Calculated properties

[vdW-DF3-opt1] Ba3Sr4 (space group No. 139): calculated band gap = 0.0 eV
[HSE06 hybrid DFT] MgPb2Sn2S5 (space group R3m), (11-20) surface, 4.0 Å film: calculated smallest direct gap = 2.558 eV
[r2SCAN meta-GGA] CaFAt, 2D sheet: ionization energy = 6.0 eV
[DFT (PBEsol)] La5ZnPb3 (space group No. 193): density of states within about 0.4 eV of the Fermi level = 1.142 states/eV per atom